Calculated properties

1. trigonal InLuN<sub>2</sub> [P3m1]: HSE06 calculated minimum direct band gap 1.75 eV
2. Lu2In2Te3Se [R-3m]: r2SCAN ρ 6.76 g/cc, formation energy with respect to competing phases 65 meV atom⁻¹, atomisation energy per atom 3.98 eV/atom
3. hexagonal AlCu<sub>6</sub>Si [P-6m2], (10-10) face: r2SCAN surface energy 1.27 J m⁻²
4. Hg2In4O2SeS4Cl2 [Pm]: r2SCAN+rVV10 bulk modulus 37 GPa
5. tetragonal Mn<sub>5</sub>NiN<sub>5</sub> [P4/nmm]: r2SCAN calculated E<sub>gap</sub> 0.00 eV
6. trigonal Ti<sub>3</sub>Al<sub>2</sub>Si<sub>2</sub>O<sub>13</sub> [P312]: a fit to the RPA's screening (on r2SCAN's bands) screening parameter μ 1.39 Å⁻¹
7. Ca4Al5O10(AsO4) [Cm]: r2SCAN cell volume per atom 12.8 Å³ per atom
8. rhombohedral Ti<sub>3</sub>AlSi<sub>3</sub>O<sub>12</sub>N [R3], (10-10) face: r2SCAN surface energy 1.49 J m⁻²
9. LiLa3Ti2O9 [P21/c]: HSE06, of the electrons alone, at long wavelengths refractive index 2.144, refractive index anisotropy (Δn) 0.042
10. Ag3PS4 [I-42m], gap: HSE06, wavelength: 193, period: 100, width: 30, height: 150: Meep, on r2SCAN with the gap of HSE06 wire-grid PER at 193 nm 41.0 dB, WGP transmittance at 193 nm 28 %
11. triclinic V<sub>3</sub>Bi<sub>5</sub>O<sub>15</sub> [P1]: r2SCAN+U modulus of rigidity (G) 28 GPa, E 71 GPa
12. orthorhombic VAlO<sub>4</sub> [Cmcm]: r2SCAN cell volume per atom 10.7 Å³ per atom
13. Li2PbSnTe3 [R-3m]: r2SCAN+rVV10 cell volume per atom 28.7 Å³ per atom
14. hexagonal In<sub>2</sub>Se<sub>3</sub> [P6<sub>3</sub>mc]: r2SCAN magnetization M 0.00 μ_B/atom
15. cubic NbBa<sub>2</sub>TlO<sub>6</sub> [Fm-3m], (331) face: r2SCAN (remark: may be polar) surface energy 1.05 J m⁻²
16. LiSnBi3 [R3m]: r2SCAN bulk modulus 26 GPa
17. Mg3Cd5Sb8 [P1], temperature: 900, bands: hse06, carriers: holes, doping: 19: strained cells' levels (r2SCAN, without spin-orbit coupling) valence-band deformation potential 1.2 eV
18. monoclinic HfCu<sub>2</sub>Se<sub>3</sub> [C2/m]: r2SCAN+rVV10 magnetization M 0.00 μ_B/atom
19. orthorhombic Mo<sub>3</sub>Ta<sub>3</sub>N<sub>4</sub> [Amm2]: PBEsol magnetization M 0.00 μ_B/atom
20. rhombohedral Ta<sub>3</sub>C<sub>2</sub> [R-3c]: r2SCAN cell volume per atom 12.8 Å³ per atom
21. Ni2Rh2Ir [C2/m]: LDA ρ 14.10 g/cc, formation energy with respect to competing phases 24 meV atom⁻¹, N(E<sub>F</sub>) 1.26 per eV per atom
22. Ba2Sn [C2/m]: HSE06 with spin-orbit coupling HSE06+SOC band gap 0.00 eV, signed inversion gap at the HSE06 level (positive if normal, negative if inverted) -0.61 eV, topologically nontrivial band gap calculated with HSE06 0.00 eV
23. monoclinic MoCu<sub>2</sub>O<sub>4</sub> [P2/c], temperature: 900, bands: hse06, carriers: electrons, doping: 19: strained cells' levels (r2SCAN, without spin-orbit coupling) electron deformation potential 1.6 eV
24. ThCuSi [P63/mmc]: r2SCAN, with independent particles optical constant k of the film at 193 nm 2.50, film n at 193 nm 2.00, film thickness required to reach an optical density of 3 at 193 nm 42 nm